With rev-vdW-DF2, we obtain for the band of the O-H stretch of OH bonded to Hf (the 3rd highest in wavenumber of 3 such; one mode per cell) at the reacting site before the step Hf-O-H* + HfCl4 → Hf-O-HfCl3* + HCl (earlier: HfCl4 binds at O-H and loses Cl as HCl, then H2O replaces the grafted group's Cl with OH, releasing HCl (three times)) on low-cristobalite SiO2(101) (single-silanol coverage: 4.9 nm⁻²) (supercell cross-section 1.6 nm²) (remark: not checked against measurements) an infrared intensity (per cell, field normal to the surface) of 18 km/mol.